Calculated properties

Task: estimate the HSE result for Si on Zr's site next to Sr on Zr's site in monoclinic ZrO2 in P21/c (charge -1, spin 1/2, about C1 symmetry, nucleus: Zr with 7 O at 2.03 to 2.24 Å, 2.21 Å from the atom with the most spin) (remark: this charge is never the stable one; the isotropic part is numerically unsure by about 3 MHz; the isotropic part lacks core polarization).
Answer: zirconium-91 principal hyperfine coupling (smallest in magnitude) 6.95 MHz, intermediate-magnitude principal value of the ⁹¹Zr hyperfine tensor 7.14 MHz and zirconium-91 principal hyperfine coupling (largest in magnitude) 8.49 MHz